Calculated properties

Formula & Space group & Method & Result \\
\hline
SrCrTeO6 & P312 & r2SCAN meta-GGA & mean Bader effective charge QB of Sr 1.72 e; mean Bader effective charge QB of Cr 2.07 e; mean Bader effective charge QB of Te 3.40 e; mean Bader effective charge QB of O -1.20 e \\
YInTeO6 & P312 & r2SCAN meta-GGA & conduction-band effective mass 0.44 mₑ \\
AgGa4 & Imma & r2SCAN meta-GGA & reflectivity at 450 nm 82 %; reflectivity at 550 nm 83 %; reflectivity at 633 nm 84 %; reflectivity at 650 nm 85 % \\
Cr2CoPd9 & P4/mmm & r2SCAN meta-GGA & shortest Co–Pd distance 2.73 angstrom; shortest Cr–Pd distance 2.73 angstrom; distance between nearest palladium atoms 2.73 angstrom \\
Pt3Sn2 & Cmcm & r2SCAN meta-GGA & lightness (L*) 77; color coordinate a* 2; CIELAB b* -1; C* (CIELAB color) 2 \\
FeIn2TeSe3 & P1 & HSE06 hybrid DFT & computed min. direct gap 1.99 eV; computed Eg^SOC 1.98 eV \\
Pu2ZnSi3 & Fmmm & r2SCAN meta-GGA & distance between nearest silicon atoms 2.33 angstrom; shortest Zn–Si distance 2.34 angstrom; shortest Pu–Si distance 3.08 angstrom \\
K2CePaS4 & P2/m & r2SCAN+rVV10 & shortest Pa–S distance 2.80 angstrom; shortest Ce–S distance 2.87 angstrom; shortest K–S distance 3.15 angstrom \\
CsTl2LaI6 & R3 & r2SCAN+rVV10 & E_f -1.30 eV/atom \\
LiAuI6 & P-1 & r2SCAN+rVV10 & in-plane electron effective mass 1.7 mₑ; density-of-states mass of conduction electrons 1.8 mₑ; effective density of states at the conduction band edge at 300 K 6e+19 cm⁻³; energy offset of the second conduction band from the first 0.90 eV; hole effective mass 1.3 mₑ; hole mass mh along the layers 2.2 mₑ \\
La2Co2P2N & C2/m & r2SCAN meta-GGA & magnitude of e²qQ/h at the N site 1.01 MHz; frequency of the uppermost N NQR line 0.827 MHz \\
C12H12Cl2N2Pt & C2/c & r2SCAN+rVV10 shifted to the HSE06 gap & lowest photon energy with direct absorption coefficient α_dir ≥ 1 μm⁻¹ 3.32 eV; computed absorption onset energy minus bandgap 0.05 eV; lowest photon energy with direct absorption coefficient α_dir ≥ 10 μm⁻¹ 3.41 eV; 589 nm absorption coefficient due to k-conserving transitions 0.00 per μm; ideal solar cell efficiency for a 0.5 μm thick absorber with direct absorption only 2.2 % \\
Gd2WO6 & P2/c & HSE06 hybrid DFT & computed electronic band gap 4.74 eV \\
Mg5CuAg2 & Pbam & r2SCAN meta-GGA & copper 3d occupation number per atom 9.9; DOS-weighted average of E − EF over occupied Cu 3d states -3.13 eV; silver 4d occupation number per atom 9.9; DOS-weighted average of E − EF over occupied Ag 4d states -5.47 eV \\
Cs2LiHSe & Amm2 & r2SCAN+rVV10 & hole mass parallel to the c-axis 2.4 mₑ; mh* along a 3.7 mₑ; b-axis hole mass mh,b 4.6 mₑ \\
ordered InI0.2Br0.8 & C2/m & r2SCAN+rVV10 & DOS-weighted average of E − E_VBM over occupied Br 4p states -3.32 eV \\
Fe2IrO6 & P42/mnm & r2SCAN meta-GGA & mean Fe spin moment together with the spin it induces in its surroundings 3.15 μ_B \\
V5Ni4P4 & I4/m & r2SCAN meta-GGA & volume 11.6 Å³/atom \\
double perovskite La2MgTiO6 & - & r2SCAN meta-GGA & magnitude of e²qQ/h at the Mg site 0.609 MHz; frequency of the uppermost Mg NQR line 0.165 MHz; main component Vzz of the EFG tensor at Ti -0.64 ×10²¹ V/m²; titanium electric field gradient (EFG) asymmetry parameter 0.62; magnitude of e²qQ/h at the Ti site 3.82 MHz; frequency of the uppermost Ti NQR line 0.785 MHz \\
C12H12Br2MnN4O2 & C2/c & r2SCAN+rVV10 & conduction-band effective mass 15.00 mₑ \\
LuZn3GaO6 & R3m & r2SCAN meta-GGA & mean Bader effective charge QB of Lu 2.18 e; mean Bader effective charge QB of Zn 1.30 e; mean Bader effective charge QB of Ga 1.96 e; mean Bader effective charge QB of O -1.34 e \\
CaGeO3 & C2/c & r2SCAN shifted to the HSE06 gap & refractive index n (λ → ∞) 1.74; electronic dielectric constant 3.03; n at 589 nm 1.76; Δn (long-wavelength limit) 0.037; birefringence Δn at 589 nm 0.037; Abbe number (νd) 49 \\
Ag4TiTe4 & I-42m & r2SCAN+rVV10 & shortest Ti–Te distance 2.69 angstrom; shortest Ag–Te distance 2.73 angstrom \\
Y2RhSn4 & Amm2 & r2SCAN meta-GGA & ε1 at 633 nm 4.6; imaginary relative permittivity (2nk) at 633 nm 22 \\
Ti2PtSi2 & C2/m & r2SCAN meta-GGA & average interband ε₂ between 800 and 2500 nm 38 \\
UCo & I2_13 & r2SCAN meta-GGA & ⟨V_Bader⟩(U) 17.9 Å3; ⟨V_Bader⟩(Co) 12.7 Å3 \\
Rb2AgInCl6 & R-3 & r2SCAN+rVV10 & density-of-states mass of conduction electrons 0.36 mₑ; effective density of states at the conduction band edge at 300 K 5.5e+18 cm⁻³; energy offset of the second conduction band from the first 3.45 eV; hole effective mass 0.95 mₑ; hole density-of-states effective mass 5.4 mₑ; 300 K effective density of valence-band states NV 3.2e+20 cm⁻³ \\
Mg6Ni16Si7 & Fm-3m & r2SCAN meta-GGA & plasma frequency 2.37 eV; vF,rms 2.06 ×10⁵ m/s; product of resistivity and mean free path 20.9 ×10⁻¹⁶ Ω m² \\
Sr2Rh3IrSb4 & P-4m2 & r2SCAN meta-GGA & mean Bader effective charge QB of Sr 1.42 e; mean Bader effective charge QB of Rh -0.79 e; mean Bader effective charge QB of Ir -0.95 e; mean Bader effective charge QB of Sb 0.13 e \\
CaAg2InS4 & I-42m & r2SCAN meta-GGA & main component Vzz of the EFG tensor at In -3.89 ×10²¹ V/m²; indium electric field gradient (EFG) asymmetry parameter 0.00; magnitude of e²qQ/h at the In site 72.7 MHz; frequency of the uppermost In NQR line 12.1 MHz; main component Vzz of the EFG tensor at S -10.4 ×10²¹ V/m²; sulfur electric field gradient (EFG) asymmetry parameter 0.26 \\
Ti2Pd3Cu & P4mm & r2SCAN meta-GGA & volume 14.7 Å³/atom \\
AgSb2Se4 & C2/m & r2SCAN+rVV10 & elastic constant C44 24.0 GPa; elastic constant C55 16.6 GPa; elastic constant C66 9.5 GPa; elastic constant C15 -1.4 GPa; elastic constant C25 -6.3 GPa; elastic constant C35 -11.8 GPa \\